Simulation summary

At the r2SCAN+rVV10 level, a t-HfO2 (101) slab in vacuum (P42/nmc, 5 cation layers) (reference cell for hkl: 3.6 × 3.6 × 5.2 Å, adsorbate loading per face: 4 HF per 45 Å²) (remark: not checked against measurements; it may have no barrier to the lower form; sensitive to the arrangement of H; only metastable) shows a mean bond length of F bound to 1 cation (at the face with the lower vacuum level) of 2.00 Å, a mean Bader charge of F bound to 1 cation (at the face with the lower vacuum level) of -0.74 e, a mean cation–F bond length for 2-coordinate F on the lower-vacuum-level side of 2.13 Å, a ⟨q_Bader⟩ of F bound to 2 cations at the lower-E_vac surface of -0.77 e, a mean cation–F bond length for 3-coordinate F on the lower-vacuum-level side of 2.31 Å and a ⟨q_Bader⟩ of F bound to 3 cations at the lower-E_vac surface of -0.78 e.